Simulation summary

Formula  Space group  Functional  Remark  Average high-frequency dielectric constant  Zero-frequency electronic refractive index (directional average)
Sr3Ca3Ga4As8  C2  GGA-PBEsol  doubtful  11.59  3.405